We ran r²SCAN+rVV10 on BiHf2H (space group P4/nmm, no. 129) and found that its shear modulus is 27 GPa and its Young's modulus is 71 GPa.

When Ba3YIn2O4 (space group P21/m) is calculated with PBEsol, the shear modulus is 27 GPa and the Young's modulus is 68 GPa.

When CuY3SiSe7 (space group P63, no. 173) is calculated with r²SCAN, the shear modulus is 29 GPa and the Young's modulus is 75 GPa.

When ScCu4In (space group F-43m) is calculated with LDA, the shear modulus is 73 GPa and the Young's modulus is 187 GPa.